Calculated properties

CsGa₂SbTe₂ (P4̄m2) by r²SCAN+rVV10 -> shear modulus 20 GPa, elastic modulus 49 GPa
LiZnSi3N5 (P21) by hybrid DFT (HSE06) -> total magnetic moment per atom 0.00 μB/atom
Sc₂GeS₅ (Imm2), (010) facet by DFT (r2SCAN) -> valence band maximum below the vacuum level 6.64 eV
SiB₈O₈F₁₂ (P1) by DFT (r2SCAN) -> total magnetic moment per atom 0.00 μB/atom
Ag₂BeSnTe₄ (I4̄), temperature: 300 by Boltzmann equation in PET-MAD, on a structure that the potential relaxed and DFT didn't -> direction-averaged lattice thermal conductivity at 300 K from the phonon BTE with a machine-learning interatomic potential 2.77 W/m·K, lattice thermal conductivity along the most conductive direction at 300 K from the Boltzmann transport equation with a machine-learned potential 2.81 W/m·K, min. principal κL (300 K, BTE, MLIP) 2.69 W/m·K, κL,max/κL,min at 300 K (MLIP, BTE) 1.05, isotopically pure mean κL at 300 K (MLIP, BTE) 2.79 W/m·K, avg. phonon linewidth/frequency (300 K, BTE, ML potential) 2.24 %
Mg₃MoAs₂S₂ (P6₃/mmc) by hybrid DFT (HSE06) -> calculated band gap 0.74 eV
MgSnB₂O₆ (R3̄), temperature: 300 by Boltzmann equation in PET-MAD, on a structure that the potential relaxed and DFT didn't -> fractional contribution of the wave-like channel to κph at T = 300 K from the BTE using a machine-learning potential (MLP) 2.01 %, τ_4ph⁻¹/τ_tot⁻¹ for heat-carrying phonons at T = 300 K (machine-learned potential, Boltzmann equation) 3.5 %, cutoff MFP giving half of the total lattice thermal conductivity at 300 K by the BTE with a machine-learned force field 51.2 nm, phonon thermal conductivity along a at 300 K from the BTE with MLIP force constants 14.93 W/m·K, lattice thermal conductivity κb at 300 K from BTE calculations with an ML potential 14.93 W/m·K, κL,c(300 K) from MLIP + phonon BTE 11.61 W/m·K
Ca₃NdTbTe₂Se₃ (R3m) by r²SCAN+rVV10 -> formation energy -2.07 eV atom⁻¹
Ti₆Ni₁₇Si₇ (Fm3̄m) by DFT (r2SCAN) -> shear modulus 106 GPa, elastic modulus 274 GPa
Y₂CS (P6₃/mmc), (101̄3) facet by DFT (r2SCAN) (remark: may be polar) -> specific surface energy 1.47 J/m2
La₂AlI₃ (P3̄m1) by DFT (r2SCAN) -> cell volume per atom 38.6 A^3/atom
HgZnAsBr (Pna2₁) by DFT (r2SCAN) -> cell volume per atom 29.9 A^3/atom